Calculated properties

Rh at an interstitial site (Rh_i) in wurtzite gallium(III) nitride in P63mc, No. 186 (charge +2, spin 1/2, about Cs symmetry, nucleus: Ga with 4 N at 1.82 to 2.07 Å and 1 Rh at 2.29 Å, 2.29 Å from the atom with the most spin) was studied in PBEsol on HSE06 geometries (remark: the isotropic part lacks core polarization), where its Fermi contact term for ⁶⁹Ga equals -24.2 MHz and its ⁶⁹Ga anisotropic hyperfine parameter b (A∥ = a + 2b) equals 1.57 MHz.